Hf2ZrCN2 (space group P63/mmc)
functional: r2SCAN meta-GGA
net magnetic moment: 0.0 μB per atom

Y2Te3 (space group R-3m)
functional: vdW-DF3-opt2
net magnetic moment: 0.0 μB per atom

Pb7PtAl16Se16S16 (space group C2)
functional: HSEsol
net magnetic moment: 0.0 μB per atom

Ca8Mg5Fe2Si16O48 (space group C2)
functional: r²SCAN+U
net magnetic moment: 0.0 μB per atom

W10Se19 (space group Imm2)
functional: r²SCAN+rVV10
net magnetic moment: 0.0 μB per atom

BaB5C2N2H3 (space group Cm)
functional: HSE06 hybrid DFT
net magnetic moment: 0.0 μB per atom

Pd4Si (space group Cmmm)
functional: r2SCAN meta-GGA
net magnetic moment: 0.0 μB per atom

Ga7TcSi8O28 (space group P1)
functional: r2SCAN meta-GGA
remark: the magnetic order is undecided
net magnetic moment: 0.0 μB per atom

NaLa2SbO6 (space group P21/c)
functional: r2SCAN meta-GGA
net magnetic moment: 0.0 μB per atom

NaLi3Cd2In4S10 (space group P21)
functional: r²SCAN+rVV10
net magnetic moment: 0.0 μB per atom

CuGe7V8O32 (space group Cm)
functional: HSE06 hybrid DFT
remark: the magnetic order is undecided
net magnetic moment: 0.0 μB per atom

Mg8RhTi31N40 (space group P4/m)
functional: r2SCAN meta-GGA
net magnetic moment: 0.0 μB per atom

wurtzite GeSi
functional: r²SCAN+rVV10
net magnetic moment: 0.0 μB per atom

LiTa7O12 (space group P-31m)
functional: r2SCAN meta-GGA
net magnetic moment: 0.0 μB per atom

Ti2TaPbC2Sb (space group P21/m)
functional: r2SCAN meta-GGA
net magnetic moment: 0.0 μB per atom

Cs2NaYI6 (space group P21/c)
functional: r2SCAN meta-GGA
net magnetic moment: 0.0 μB per atom

wurtz-kesterite Cu2ZnSiS4
functional: r2SCAN meta-GGA
net magnetic moment: 0.0 μB per atom

YCu2ScTe2Se2 (space group R3m)
functional: HSE06 hybrid DFT
net magnetic moment: 0.0 μB per atom

BaSrMgP2 (space group Cmc21)
functional: LAK
net magnetic moment: 0.0 μB per atom

LiLaAlPN4 (space group I-4)
functional: HSE06 hybrid DFT
net magnetic moment: 0.0 μB per atom

Cd(NH3)F2 (space group Cm)
functional: r²SCAN+D4
net magnetic moment: 0.0 μB per atom

Lu3Pd2 (space group I4/mmm)
functional: r²SCAN+rVV10
net magnetic moment: 0.0 μB per atom

calciotantite (CaTa4O11)
functional: r2SCAN meta-GGA
net magnetic moment: 0.0 μB per atom

Mo4GaC3 (space group P63/mmc)
functional: r2SCAN meta-GGA
net magnetic moment: 0.0 μB per atom

skutterudite NiP3
functional: r2SCAN meta-GGA
net magnetic moment: 0.0 μB per atom

Ti4C2Bi2O (space group P-3m1)
functional: r2SCAN meta-GGA
net magnetic moment: 0.0 μB per atom

RbCa2Th2Ti4VO16 (space group P-1)
functional: r2SCAN meta-GGA
net magnetic moment: 0.0 μB per atom

NaCaMgCo2Ge2 (space group P4/nmm)
functional: DFT (PBEsol)
net magnetic moment: 0.0 μB per atom

Cu6SbAs (space group I213)
functional: r2SCAN meta-GGA
net magnetic moment: 0.0 μB per atom

RbLuO2 (space group P63/mmc)
functional: r²SCAN+rVV10
net magnetic moment: 0.0 μB per atom

Ba2Zn (space group I4/mmm)
functional: DFT (PBEsol)
net magnetic moment: 0.0 μB per atom

Li2PbS2 (space group P-3m1)
functional: r2SCAN meta-GGA
net magnetic moment: 0.0 μB per atom